Simulation summary

- C (Fd-3m), Ru migration by the interstitial mechanism, path: the lowest for long-range travel, charge 0: PBEsol (remark: a change of spin could lower the barrier; a rival form or path lies close; the same calculation in r2SCAN missed its lab check) lowest principal value of the saddle's elastic dipole less the ground state's orientation average (positive if it expands the crystal) -25.8 eV, middle principal value of the saddle's elastic dipole less the ground state's orientation average (positive if it expands the crystal) 8.8 eV, highest principal value of the saddle's elastic dipole less the ground state's orientation average (positive if it expands the crystal) 23.8 eV